{"formula": "ZnCdSn3O8", "sg": "Cm", "xc": "DFT (r2SCAN)", "mean separation ⟨d⟩ between cadmium and its 5 closest neighbors [Å]": 2.268, "mean separation ⟨d⟩ between zinc and its 5 closest neighbors [Å]": 2.126}